Formula  Space group  Theory  Film's extinction coefficient k at 365 nm  Film's refractive index n at 365 nm
In2CuSc  I4/mmm  r2SCAN+rVV10, with independent particles  2.72  2.38
LuCoO3 perovskite  Pnma  r2SCAN with the gap of HSE06, with independent particles  0.13  3.17